| formula | system | method | remark | result |
|---|---|---|---|---|
| phosphorus | Te_P defect in a sheet, 1 out of 48 | hybrid DFT (HSE06) | - | calculated largest gap near E_F 0.960 eV; calculated electronic gap between occupied and empty levels 0.000 eV |
| ReSeTe | S_Se defect (site 1 of 2) in a sheet, 1 out of 12 | DFT (PBEsol) | doubtful | IP 4.85 eV |